Simulation summary

Calculations on cadmium selenide (space group No. 186) (at the lattice parameters of CdS) with PBE yield a calculated Eg of 0.94 eV. In experiments on unstrained CdSe (P63mc), the band gap is 1.73 eV (bulk).